| Compound | Space group | Case | measured | Theory | Remark | Result |
|---|---|---|---|---|---|---|
| InGa2Sb3 | Cm | Cm order with 44% unlike pairs | - | SevenNet-0 (machine-learned potential) | - | bulk elastic modulus 38 GPa |
| Li2PtO2 | Immm, orthorhombic | cell parameters taken from Li2NiO2 | - | GGA-PBEsol | - | mean nearest-neighbour distance 1.920 Å; average of the 4 shortest interatomic distances from the Pt site 1.993 Å |
| Ni2Cu | I4/mmm | - | - | GGA-PBE | - | net magnetic moment μ 0.30 μB per atom |
| InGa3As4 | P-4m2, tetragonal | cell parameters taken from InGa3P4 | In0.25Ga0.75As (alloy, F-43m): band gap = 1.18 eV (film, strained on GaAs, optical measurement) | PBE0 | - | calculated lowest direct band-gap energy E_dir 2.502 eV |
| InGa3Se3S | P3m1, trigonal | biaxial ε∥ = -1.2%, (0001) plane | - | PBE+D3(BJ) | - | electron band mass 0.13 m_0 |
| CoAl (cobalt aluminide) | Pm-3m, cubic | cell parameters taken from RuAl | unstrained CoAl (B2, Pm-3m): Young's modulus = 294 GPa | r²SCAN | - | N(E) within ~0.2 eV of EF 0.571 states/eV per atom; mean magnitude of the group velocity on the Fermi surface 4.199 10⁵ m/s; Hill shear modulus 57.34 GPa; E_VRH 130.0 GPa; elastic stiffness constant C11 95.33 GPa; elastic stiffness constant C12 41.15 GPa |
| K2TlIn | F-43m, cubic | - | - | PBE+D3(BJ) | - | elastic stiffness constant C44 11.53 GPa; Poisson's ratio (Hill) 0.250; vL (polycrystal) 2.390 km s⁻¹; vt (polycrystal) 1.380 km s⁻¹; Debye characteristic temperature from elastic data 143.8 K |
| Ga2In2PSb3 | R3m, rhombohedral | - | - | GGA-PBE | doubtful: it includes the strain energy of another functional's geometry | heat of formation -0.08 eV/atom |